Formula	Symmetry	Theory	Remark	B/G	Longitudinal speed of sound [km s⁻¹]	Shear wave velocity [km s⁻¹]	Mean acoustic wave velocity [km s⁻¹]	Debye temperature [K]	Theoretical minimum κL [W/m-K]
Ba2PtCuZn6	#166	r2SCAN	metallic, and in good metals electrons carry most of the heat	3.64	3.48	1.56	1.76	188	0.47
Pd8SnP2	#12	r2SCAN	metallic, and in good metals electrons carry most of the heat	4.36	4.63	1.94	2.20	263	0.77
Cs3Re3S4I4	#225	r²SCAN+rVV10	-	1.57	2.07	1.22	1.35	123	0.23
Ba2CePtO6	#225	r2SCAN	-	2.28	5.58	2.94	3.28	396	1.0
Bi4SnS7	Cm	r²SCAN+rVV10	-	1.87	3.43	1.91	2.13	216	0.47
CaCuSiO4·H2O	P21/c	r2SCAN	-	1.95	6.88	3.79	4.23	575	1.7
Y2Ag3BiS6	C2/m	r2SCAN	-	4.35	3.93	1.65	1.87	199	0.52
TiCuAs2	#129	r2SCAN	metallic, and in good metals electrons carry most of the heat	2.29	5.12	2.69	3.01	359	0.94